Computed values

Calculations on the gas-phase reaction SnMe3(Me-amd) → SnMe3 + Me-amd (Me-amd: N,N'-dimethylacetamidinato) with PBE0-D3(BJ) yield a shortest Sn-N separation between the reactant's central atom and its leaving ligand of 2.102 Å, an upper end of the range of Sn–N distances to the leaving ligand in the optimized reactant structure of 2.619 Å, an overall Wiberg-Mayer bond order between the leaving ligand and the rest of the complex of 0.80, a QTAIM charge of the leaving ligand in the reactant of -0.60 e and a vertical electronic dissociation energy (unrelaxed fragments) of 335 kJ/mol.